First-principles data

We ran HSE06+D3(BJ) on a sheet of LaAuSTe (R-3m) (2 layers) and found that its ionization potential is 5.22 eV.

We ran PBEsol on Mo6NbTaTi (P312) and found that its density of states within about 0.4 eV of the Fermi energy is 0.703 states/eV per atom and its ΔH_mix relative to TiTa2Mo6 (P-31m) and TiNb2Mo6 (P-31m) is 0.249 meV/atom.